First-principles data

HgP2 [Pna21], temperature: 300, bands: hse06, carriers: holes, doping: 19
functional: AMSET without the carriers' screening of phonons (r²SCAN's bands fitted to HSE06's, with spin-orbit coupling)
Seebeck coefficient with 10¹⁹ holes per cm³ at 300 K by AMSET: 309 μV/K
peak power factor with holes at 300 K by AMSET: 15.7 μW/(cm K²)
peak power factor with holes at 300 K by AMSET along the best axis: 19.5 μW/(cm K²)
ratio of the best axis's peak power factor with holes at 300 K by AMSET to the worst axis's at that doping: 1.7
peak figure of merit with holes at 300 K for an assumed lattice: 0.34

Ag2BeGeTe4 [I-4], temperature: 600, bands: hse06, carriers: electrons, doping: 19
functional: strained cells' levels (r²SCAN, without spin-orbit coupling)
electrons' deformation potential: 3.4 eV

As3 Li1 O8 (1 0 0) surface [Cmmm, #65]
functional: r2SCAN meta-GGA
surface energy: 0.33 J/m²

Al1 Zn1 [P63/mmc, #194]
functional: r2SCAN meta-GGA
volume: 15.2 Å³ per atom